{"compound": "monoclinic CdCu₂SSe₃Si", "space_group": "Cm", "system": "v(Cu) center", "method": "r2SCAN with HSE06 band edges", "(1-/0) CTL above the VBM [eV]": 0.08, "(1-/0) CTL below the CBM [eV]": 1.60}
{"compound": "orthorhombic O₁₁P₂W₂", "space_group": "Pnma", "system": "F(O) center, Wyckoff position 4c at (0.49, 0.25, 0.11)", "method": "hybrid DFT (HSE06)", "remark": "further charges may be stable", "(0/1+) CTL above the VBM [eV]": 3.24, "(0/1+) CTL below the CBM [eV]": 0.72}
{"compound": "Ca4Al2Si2O11", "space_group": "C2", "system": "Li on Ca's site, site 2a at 0 0 0, in the growth that favours it most", "method": "r2SCAN with HSE06 band edges", "remark": "further charges may be stable", "formation energy at the VBM for charge state +1 [eV]": 2.49, "formation energy at the VBM for charge state 0 [eV]": 1.66, "formation energy at the VBM for charge state -1 [eV]": 3.08}
{"compound": "Ga2SiSe", "space_group": "I-42d", "system": "Ni on Ga's site", "method": "r2SCAN with HSE06 band edges", "remark": "further charges may be stable", "PL FWHM (300 K, electron capture, initial charge 0) [eV]": 0.22}
{"compound": "trigonal Bi₂In₂Te₅", "space_group": "P3̄m1", "system": "(0001) surface plane, outermost layer Te, subsurface In", "method": "r2SCAN+rVV10", "cleavage energy [meV/Å^2]": 20.9, "mean tensile surface stress (τ_11 + τ_22)/2 [N/m]": 0.2}
{"compound": "CaTe2O5", "space_group": "P21/c", "system": "(010) surface, ending in O (out of TeO) over Ca, Te, Te (out of TeO) and O, from the bulk band edges", "method": "hybrid DFT (HSE06)", "electron affinity χ [eV]": 2.01}
{"compound": "cubic AuLi₃", "space_group": "Fm3̄m", "system": "(100) surface plane, outermost layer LiAu, subsurface 2 Li", "method": "DFT (r2SCAN)", "work function Φ [eV]": 3.06}
{"compound": "tetragonal GdRbTe₄", "space_group": "P4/nbm", "system": "(100) surface plane, outermost layer 2 Te, subsurface RbGd, from the bulk band edges", "method": "r2SCAN+rVV10", "valence band maximum below the vacuum level [eV]": 4.22}
{"compound": "orthorhombic MgO₆Ta₂", "space_group": "Pbcn", "system": "Co(Mg) center, optimal growth conditions for forming the defect", "method": "r2SCAN with HSE06 band edges", "remark": "further charges may be stable", "formation energy at the VBM for charge state +3 [eV]": -3.96, "formation energy at the VBM for charge state +2 [eV]": -3.33, "formation energy at the VBM for charge state +1 [eV]": -2.11, "formation energy at the VBM for charge state 0 [eV]": 0.10, "formation energy at the VBM for charge state -1 [eV]": 4.99}
{"compound": "orthorhombic Au₂Bi₂Ca₃", "space_group": "Cmmm", "system": "(010) surface plane, outermost layer a half-occupied layer of Bi, subsurface Ca", "method": "r2SCAN+rVV10", "work function Φ [eV]": 3.87}
{"compound": "orthorhombic ordered Ga₀.₂Al₀.₈P", "space_group": "Imm2", "system": "O(P) center, 4d site at (0, 0.1, 0.75)", "method": "hybrid DFT (HSE06)", "(0/1+) CTL above the VBM [eV]": 1.64, "(0/1+) CTL below the CBM [eV]": 0.64, "(1-/0) CTL above the VBM [eV]": 1.75, "(1-/0) CTL below the CBM [eV]": 0.52}
{"compound": "I-Cu₂S₄W", "space_group": "I4̄2m", "system": "Ta(W) center, optimal growth conditions for forming the defect", "method": "r2SCAN+rVV10 with HSE06 band edges", "remark": "further charges may be stable", "formation energy at the VBM for charge state +1 [eV]": 1.32, "formation energy at the VBM for charge state -1 [eV]": 1.38}